Formula	Symmetry	System	Method	Remark	Result
LiLa2FeO6	R-3	Bi substituting for Li, 1 in 4	r²SCAN	not the ground state	largest single-site spin moment (m_max) 3.249 μ_B
orthorhombic Sc2Co2Zn	Immm, #71	-	GGA-PBEsol	-	wavenumber of the lowest-lying optical phonon at the Brillouin zone centre (negative if imaginary) 134.7 1/cm